Mo/Mo via interface, bcc (110) on both sides, with 28.5 O atoms/nm² at the interface, sequence from the lowest layer up, close-packed atomic rows parallel to each other | r2SCAN meta-GGA (remark: an idealized interface; a lower structure may exist) | Bader charge transfer per unit area, O (positive when the O donates electrons) -31.5 e/nm²